compound  space group  functional  result
orthorhombic Ba3AlP3  Cmce, #64  r2SCAN+rVV10  single-axis rms displacement u_rms (Ba, 298 K) 0.113 Å; single-axis rms displacement u_rms (Al, 298 K) 0.099 Å; single-axis rms displacement u_rms (P, 298 K) 0.111 Å
monoclinic InRuO4  P2_1/c, #14  r2SCAN  single-axis rms displacement u_rms (In, 298 K) 0.070 Å; single-axis rms displacement u_rms (Ru, 298 K) 0.054 Å; single-axis rms displacement u_rms (O, 298 K) 0.078 Å
Mn2SnO4  Imma  r2SCAN+U  single-axis rms displacement u_rms (Mn, 298 K) 0.082 Å; single-axis rms displacement u_rms (Sn, 298 K) 0.064 Å; single-axis rms displacement u_rms (O, 298 K) 0.079 Å
trigonal SrAl2Ge2O8  P-3, #147  r2SCAN  single-axis rms displacement u_rms (Sr, 298 K) 0.095 Å; single-axis rms displacement u_rms (Al, 298 K) 0.078 Å; single-axis rms displacement u_rms (Ge, 298 K) 0.076 Å; single-axis rms displacement u_rms (O, 298 K) 0.104 Å
monoclinic CrNbSe4S  P2_1/m, #11  r2SCAN+rVV10  single-axis rms displacement u_rms (Cr, 298 K) 0.089 Å; single-axis rms displacement u_rms (Nb, 298 K) 0.078 Å; single-axis rms displacement u_rms (Se, 298 K) 0.093 Å; single-axis rms displacement u_rms (S, 298 K) 0.081 Å
trigonal barium nickel tantalate  P-3m1, #164  r2SCAN+U  single-axis rms displacement u_rms (Ba, 298 K) 0.075 Å; single-axis rms displacement u_rms (Ni, 298 K) 0.066 Å; single-axis rms displacement u_rms (Ta, 298 K) 0.053 Å; single-axis rms displacement u_rms (O, 298 K) 0.081 Å
La2Rh3Si5  Ibam  r2SCAN  single-axis rms displacement u_rms (La, 298 K) 0.070 Å; single-axis rms displacement u_rms (Rh, 298 K) 0.073 Å; single-axis rms displacement u_rms (Si, 298 K) 0.080 Å
hexagonal LaPdTl  P-62m, #189  r2SCAN  single-axis rms displacement u_rms (La, 298 K) 0.100 Å; single-axis rms displacement u_rms (Pd, 298 K) 0.112 Å; single-axis rms displacement u_rms (Tl, 298 K) 0.104 Å
SrCaYBiO6  P-1  r2SCAN  single-axis rms displacement u_rms (Sr, 298 K) 0.082 Å; single-axis rms displacement u_rms (Ca, 298 K) 0.103 Å; single-axis rms displacement u_rms (Y, 298 K) 0.066 Å; single-axis rms displacement u_rms (Bi, 298 K) 0.057 Å; single-axis rms displacement u_rms (O, 298 K) 0.096 Å
trigonal LiPdGaF6  P-31c, #163  r2SCAN  single-axis rms displacement u_rms (Li, 298 K) 0.119 Å; single-axis rms displacement u_rms (Pd, 298 K) 0.075 Å; single-axis rms displacement u_rms (Ga, 298 K) 0.077 Å; single-axis rms displacement u_rms (F, 298 K) 0.102 Å
monoclinic TbCuS2  P2_1/c, #14  r2SCAN  single-axis rms displacement u_rms (Tb, 298 K) 0.082 Å; single-axis rms displacement u_rms (Cu, 298 K) 0.116 Å; single-axis rms displacement u_rms (S, 298 K) 0.083 Å
orthorhombic Rb2AgNbS4  Fddd, #70  r2SCAN+rVV10  single-axis rms displacement u_rms (Rb, 298 K) 0.189 Å; single-axis rms displacement u_rms (Ag, 298 K) 0.182 Å; single-axis rms displacement u_rms (Nb, 298 K) 0.118 Å; single-axis rms displacement u_rms (S, 298 K) 0.154 Å
D1a MoNi4  -  r2SCAN  single-axis rms displacement u_rms (Mo, 298 K) 0.056 Å; single-axis rms displacement u_rms (Ni, 298 K) 0.064 Å
monoclinic Li6Zr2O7  C2/c, #15  r2SCAN  single-axis rms displacement u_rms (Li, 298 K) 0.113 Å; single-axis rms displacement u_rms (Zr, 298 K) 0.060 Å; single-axis rms displacement u_rms (O, 298 K) 0.093 Å
hexagonal aluminium monoselenide  P6_3/mmc, #194  r2SCAN+rVV10  single-axis rms displacement u_rms (Al, 298 K) 0.116 Å; single-axis rms displacement u_rms (Se, 298 K) 0.114 Å
tetragonal Cs2HgPdCl6  I4/mmm, #139  r2SCAN+rVV10  single-axis rms displacement u_rms (Cs, 298 K) 0.171 Å; single-axis rms displacement u_rms (Hg, 298 K) 0.130 Å; single-axis rms displacement u_rms (Pd, 298 K) 0.115 Å; single-axis rms displacement u_rms (Cl, 298 K) 0.173 Å
Ag3Sn2Si3P6  I-43m  r2SCAN  single-axis rms displacement u_rms (Ag, 298 K) 0.117 Å; single-axis rms displacement u_rms (Sn, 298 K) 0.091 Å; single-axis rms displacement u_rms (Si, 298 K) 0.081 Å; single-axis rms displacement u_rms (P, 298 K) 0.083 Å
monoclinic trisodium antimonate  P2/c, #13  r2SCAN  single-axis rms displacement u_rms (Na, 298 K) 0.113 Å; single-axis rms displacement u_rms (Sb, 298 K) 0.062 Å; single-axis rms displacement u_rms (O, 298 K) 0.079 Å
monoclinic Gd5Ru2O12  C2/m, #12  r2SCAN  single-axis rms displacement u_rms (Gd, 298 K) 0.065 Å; single-axis rms displacement u_rms (Ru, 298 K) 0.057 Å; single-axis rms displacement u_rms (O, 298 K) 0.077 Å
Zn2Ni3O8  P63mc  r2SCAN+U  single-axis rms displacement u_rms (Zn, 298 K) 0.073 Å; single-axis rms displacement u_rms (Ni, 298 K) 0.056 Å; single-axis rms displacement u_rms (O, 298 K) 0.072 Å
orthorhombic Dy2OS2  Pnma, #62  r2SCAN  single-axis rms displacement u_rms (Dy, 298 K) 0.077 Å; single-axis rms displacement u_rms (O, 298 K) 0.076 Å; single-axis rms displacement u_rms (S, 298 K) 0.086 Å
zinc-blende CoO  F-43m  r2SCAN+U  single-axis rms displacement u_rms (Co, 298 K) 0.086 Å; single-axis rms displacement u_rms (O, 298 K) 0.086 Å
trigonal YCuTe2  P3m1, #156  r2SCAN+rVV10  single-axis rms displacement u_rms (Y, 298 K) 0.099 Å; single-axis rms displacement u_rms (Cu, 298 K) 0.123 Å; single-axis rms displacement u_rms (Te, 298 K) 0.096 Å
Na4SiO4  P-1  r2SCAN  single-axis rms displacement u_rms (Na, 298 K) 0.111 Å; single-axis rms displacement u_rms (Si, 298 K) 0.076 Å; single-axis rms displacement u_rms (O, 298 K) 0.100 Å
rhombohedral Sr3CaMnO6  R-3c, #167  r2SCAN+U  single-axis rms displacement u_rms (Sr, 298 K) 0.074 Å; single-axis rms displacement u_rms (Ca, 298 K) 0.071 Å; single-axis rms displacement u_rms (Mn, 298 K) 0.058 Å; single-axis rms displacement u_rms (O, 298 K) 0.078 Å
SmVO4  I41/amd  r2SCAN  single-axis rms displacement u_rms (Sm, 298 K) 0.069 Å; single-axis rms displacement u_rms (V, 298 K) 0.068 Å; single-axis rms displacement u_rms (O, 298 K) 0.098 Å
CaAuAs  P63/mmc  r2SCAN  single-axis rms displacement u_rms (Ca, 298 K) 0.110 Å; single-axis rms displacement u_rms (Au, 298 K) 0.113 Å; single-axis rms displacement u_rms (As, 298 K) 0.111 Å
monoclinic lithium iron orthosilicate  P2_1/c, #14  r2SCAN+U  single-axis rms displacement u_rms (Li, 298 K) 0.104 Å; single-axis rms displacement u_rms (Fe, 298 K) 0.089 Å; single-axis rms displacement u_rms (Si, 298 K) 0.069 Å; single-axis rms displacement u_rms (O, 298 K) 0.085 Å
KGa(SeO3)2  Pnma  r2SCAN  single-axis rms displacement u_rms (K, 298 K) 0.131 Å; single-axis rms displacement u_rms (Ga, 298 K) 0.082 Å; single-axis rms displacement u_rms (Se, 298 K) 0.083 Å; single-axis rms displacement u_rms (O, 298 K) 0.108 Å
tetragonal potassium chloropalladite  P4/mmm, #123  r2SCAN+rVV10  single-axis rms displacement u_rms (K, 298 K) 0.156 Å; single-axis rms displacement u_rms (Pd, 298 K) 0.130 Å; single-axis rms displacement u_rms (Cl, 298 K) 0.150 Å
orthorhombic Rh3Te2  Cmcm, #63  r2SCAN  single-axis rms displacement u_rms (Rh, 298 K) 0.085 Å; single-axis rms displacement u_rms (Te, 298 K) 0.075 Å
cubic Dy3Ni6Ga2  Im-3m, #229  r2SCAN  single-axis rms displacement u_rms (Dy, 298 K) 0.076 Å; single-axis rms displacement u_rms (Ni, 298 K) 0.085 Å; single-axis rms displacement u_rms (Ga, 298 K) 0.080 Å